gaseous Mo(CO)4(SMe2)⁺, doublet, cation of: tetracarbonyl(dimethyl sulfide)molybdenum
functional: ωB97X-D3(BJ)
net Hirshfeld charge on the Mo atom: 0.39 e
Hirshfeld q_min(CO ligand): 0.03 e
maximum Hirshfeld ligand charge q_max(CO): 0.10 e
Hirshfeld charge on the dimethyl sulfide ligand: 0.39 e
Hirshfeld atomic spin population of molybdenum: 0.70
lowest net spin N_α − N_β on one CO ligand (Hirshfeld partitioning): 0.00

gaseous MoCl4(PMe3)2⁺, doublet, cation of: tetrachlorobis(trimethylphosphine)molybdenum
functional: ωB97X-D3(BJ)
net Hirshfeld charge on the Mo atom: 0.53 e
lowest Hirshfeld (stockholder) charge at any one chlorine centre: -0.14 e
max. Hirshfeld charge on one Cl atom: -0.09 e
Hirshfeld charge on each trimethylphosphine ligand: 0.47 e
Hirshfeld atomic spin population of molybdenum: 0.83
lowest Hirshfeld atomic spin density among the Cl atoms: 0.04

gaseous Mo(CO)5(PF3)⁻, doublet, anion of: pentacarbonyl(trifluorophosphine)molybdenum
functional: ωB97X-D3(BJ)
net Hirshfeld charge on the Mo atom: 0.13 e
Hirshfeld q_min(CO ligand): -0.21 e
maximum Hirshfeld ligand charge q_max(CO): -0.17 e
Hirshfeld charge of the trifluorophosphine ligand: -0.24 e
Hirshfeld atomic spin population of molybdenum: 0.15
lowest net spin N_α − N_β on one CO ligand (Hirshfeld partitioning): 0.00

gaseous Mo(CO)4(CNMe)⁻, doublet, anion of: tetracarbonyl(methyl isocyanide)molybdenum
functional: ωB97X-D3(BJ)
net Hirshfeld charge on the Mo atom: 0.13 e
Hirshfeld q_min(CO ligand): -0.27 e
maximum Hirshfeld ligand charge q_max(CO): -0.21 e
Hirshfeld charge on the methyl isocyanide ligand: -0.20 e
Hirshfeld atomic spin population of molybdenum: 0.31
lowest net spin N_α − N_β on one CO ligand (Hirshfeld partitioning): -0.04